## ordered ZnS$_{0.6}$Te$_{0.4}$ (R3m), ε_[11$\bar{2}$0] = -1%, uniaxial
PBEsol results
volume per atom: 22 Å³ per atom